First-principles data

According to hybrid DFT (HSE06), AsCl<sub>6</sub>Cs (No. 216) (with the lattice vectors of CsVCl<sub>6</sub>) has a Poisson's ratio (Voigt–Reuss–Hill average) of 0.353, a polycrystalline longitudinal sound velocity of 1.769 km/s, a speed of sound (shear waves, polycrystal) of 0.844 km/s and a Debye temperature from elastic constants of 85.95 K.

According to DFT (r2SCAN), AlCo<sub>3</sub>Sc<sub>2</sub> (No. 194) has a Poisson's ratio (Voigt–Reuss–Hill average) of 0.326, a polycrystalline longitudinal sound velocity of 6.211 km/s, a speed of sound (shear waves, polycrystal) of 3.156 km/s and a Debye temperature from elastic constants of 438.1 K.

At the vdW-DF-cx level, Mg6PbO8 (Fm-3m) shows a Poisson's ratio (Voigt–Reuss–Hill average) of 0.210, a polycrystalline longitudinal sound velocity of 6.994 km/s, a speed of sound (shear waves, polycrystal) of 4.237 km/s and a Debye temperature from elastic constants of 625.6 K.

According to DFT (PBEsol), Ni<sub>3</sub>Ti<sub>5</sub> (No. 229) has a Poisson's ratio (Voigt–Reuss–Hill average) of 0.417, a polycrystalline longitudinal sound velocity of 5.481 km/s, a speed of sound (shear waves, polycrystal) of 2.063 km/s and a Debye temperature from elastic constants of 291.3 K.